DFT results

LAK on r2SCAN geometries run on amorphous Ga-Zn-O with Ga:Zn = 1:1, Ga atom (bonded to 4 O; 3.88 Å from the defect) at interstitial H (charge -1; as H on metal; nearest metals Zn at 1.7 Å, Zn at 1.7 Å, Ga at 3.1 Å, Ga at 3.2 Å and Ga at 3.4 Å) (remark: such values missed their lab check; a learned potential made the glass; usually not the lowest form at this charge) finished: gallium-71 quadrupolar coupling C_Q = 21.9 MHz